Calculated properties

formula; case; method; remark; quadrupole coupling eQVzz/h of ²⁵Mg [MHz]; net spin on the atom (in its Voronoi cell) [electrons]
MgO; defect pair of a Ga-on-Mg substitution and a Na-on-Mg substitution, charge -1, spin 1/2, about C2v symmetry, nucleus: Mg with 6 O at 2.03 to 2.12 Å, 4.31 Å from the atom with the most spin, mean of 2 alike; DD-PBE0 on HSE06 geometries; this charge is never the stable one; -4.31; 0.009